- MoVSSe3 [P3m1], -2% biaxial strain in the (0001) plane: PBE+D3(BJ) density of states within about 0.2 eV of the Fermi level 0.342 states/eV per atom, spin polarisation near the Fermi level -29.63 %, largest spin moment on one atom 0.709 μB, energy relative to the unstrained cell 10.19 meV/atom, mean in-plane stress, positive in tension -4.453 GPa
- TlGaPAs [P3m1, no. 156], +2% uniaxial strain along [0001], other dimensions held: PBE (remark: doubtful) density of states within about 0.2 eV of the Fermi level 0.046 states/eV per atom